First-principles data

* Ga3VO7 (space group #160): r2SCAN V/N 12 Å3/atom